r2SCAN+rVV10 run on α-cristobalite SiO2(101) with 4.9 single silanols per nm², band of the Si-O stretch of OH bonded to Si (2 modes per cell) at the reacting site before the step O-Ru(C5H5)* + H2O + H2O → O-Ru(OH)* + CpH + H2O (earlier: RuCp2 binds at O-H and loses Cp as CpH), 1.6 nm² cell (remark: such values missed their lab check in r2SCAN+rVV10) finished: harmonic vibrational frequency of the band's lowest mode = 910 cm-1, max. harmonic freq. in the band = 927 cm-1
r2SCAN+rVV10 run on clean (0001) surface of ruthenium, band of the antisymmetric C-H stretch of CH3 bonded to Si (2 modes per cell) at the reacting site after the step SiHMe3 → SiMe3* + H*, cell covering 1.0 square nanometres (remark: such values missed their lab check in r2SCAN+rVV10; the product may have lower forms) finished: harmonic vibrational frequency of the band's lowest mode = 3086 cm-1, max. harmonic freq. in the band = 3109 cm-1
r2SCAN+rVV10 run on hydroxylated (001)-oriented monoclinic HfO2 surface with 7.6 × 10¹⁴ bridging OH/cm², band of the O-H stretch of OH bonded to two Hf (2 modes per cell) at the reacting site after the step O-H* + O-HfCl3* → (O)2HfCl2* + HCl (earlier: HfCl4 binds at O-H and loses Cl as HCl; one surface proton had also moved), cell covering 1.1 square nanometres (remark: such values missed their lab check in r2SCAN+rVV10; the product may have lower forms) finished: harmonic vibrational frequency of the band's lowest mode = 3813 cm-1, max. harmonic freq. in the band = 3828 cm-1
r2SCAN+rVV10 run on hydroxylated hexagonal La2O3(0001), with 10.0 OH per nm², band of the rock of CH3 bonded to Si (mixed with the antisymmetric Si-C stretch of CH3 bonded to Si; the lower in wavenumber of 2 such; 2 modes per cell) at the reacting site after the step O-H* + SiMe3(NMe2) → O-SiMe3* + HNMe2, 1.2 nm² cell (remark: such values missed their lab check in r2SCAN+rVV10; one of several forms of this termination; the product may have lower forms) finished: harmonic vibrational frequency of the band's lowest mode = 740 cm-1, max. harmonic freq. in the band = 750 cm-1